HSE06 ΔSCF on r2SCAN+rVV10 geometries gives a surface Ga atom (bonded to 4 O, and to F of the adsorbate; 1.7 Å below the adsorbate-free surface's top heavy atom) beside intact adsorbed XeF2 on bare amorphous InGaZnO4 (coverage 0.86 per nm²) (remark: its lab check passed, but had no case like this; one small patch, and a learned potential made the glass; at best metastable, as a reacted form is lower) an EB(Ga 2p3/2) − EB(substrate Ga 2p3/2) of -0.04 eV.